DFT results

We ran PBEsol on Zr2CBi (P63/mmc) and found that its intrinsic resistivity at 300 K is 16.8 μΩ·cm.

When Sc2MgO (P63/mmc) is calculated with r2SCAN, the intrinsic resistivity at 300 K is 27.0 μΩ·cm.

When orthorhombic KCuSn₂ (Cmcm) is calculated with r2SCAN, the intrinsic resistivity at 300 K is 34.3 μΩ·cm.

When CaAg10Zn2 (Fmmm) is calculated with r2SCAN, the intrinsic resistivity at 300 K is 8.6 μΩ·cm.

We ran r2SCAN on orthorhombic Sc₃As₂Se (Immm) and found that its intrinsic resistivity at 300 K is 16.9 μΩ·cm.

When orthorhombic Zr₂AlSi (Amm2) is calculated with r2SCAN, the intrinsic resistivity at 300 K is 21.2 μΩ·cm.

We ran r2SCAN on ScRu4Sn3 (I4/mmm) and found that its intrinsic resistivity at 300 K is 5.1 μΩ·cm.

When ζ-Ta4C3 (R-3m) is calculated with r2SCAN, the intrinsic resistivity at 300 K is 22.4 μΩ·cm. Experiment gives TaC0.75 (alloy, γ, Fm-3m) a resistivity of 110.8 μΩ cm.